{"compound": "first intermediate of Ga–As bond scission in Ga(OH)₂(H₂O)-AsH₂ (GaAs cluster model) by HCl in water", "system": "3 further explicit waters, etchant at 1 mol/L, its parts already together, a path on which the metal first binds the new group; at this point: with the bond whole and a new group other than water on the metal", "method": "B3LYP-D4/C-PCM", "Ga–As(leaving group) distance [Å]": 2.426, "interatomic distance between Ga and Cl in the new bond [Å]": 2.254, "∠(new bond, bond to LG) [deg]": 117}